Within PBEsol, tetragonal SnSrTi2O6 (space group P4mm, tetragonal) is found to have a lowest zone-center optical phonon frequency (negative if imaginary) of -100.7 cm^-1.